r²SCAN run on Ti₆PtAu (Pm3̄), neutral missing Au atom (VAu), pure-element reservoirs, 32-atom supercell finished: defect formation energy = 4.42 eV
WC run on Zn₆SeTe₅ (Cm), neutral missing Te atom (VTe) (site 5 of 5), pure-element reservoirs, 36-atom supercell (remark: doubtful: it includes the strain energy of another functional's geometry) finished: defect formation energy = 3.12 eV
PET-MAD-S 1.6 (machine-learned potential) run on Ti₁₀ZnSb₅ (C2), neutral missing Sb atom (VSb) (next to 10 Ti), pure-element reservoirs, 32-atom supercell finished: defect formation energy = 3.85 eV
AM05 run on Pt2BiSb (P-6m2), neutral Bi-on-Sb antisite, 32-atom cell, from the pure elements (remark: doubtful: it includes the strain energy of another functional's geometry) finished: defect formation energy = 0.18 eV
LDA run on Zr₂BTe (P6₃/mmc), neutral missing Zr atom (VZr), pure-element reservoirs, 32-atom supercell (remark: doubtful: it includes the strain energy of another functional's geometry) finished: defect formation energy = 5.60 eV
LAK run on SnSi₇Ge₈ (Amm2), neutral missing Ge atom (VGe) (site 3 of 4), pure-element reservoirs, 32-atom supercell (remark: doubtful: it includes the strain energy of another functional's geometry) finished: defect formation energy = 2.70 eV
MACE-MPA-0 (machine-learned potential) run on Ca₂RuRh₃Si₄ (P4̄m2), neutral Rh self-interstitial (Rhᵢ), pure-element reservoirs, 30-atom supercell finished: defect formation energy = 0.99 eV
r²SCAN run on MgSc2InN (P4/mmm), neutral Sc vacancy, 30-atom cell, from the pure elements finished: defect formation energy = 3.33 eV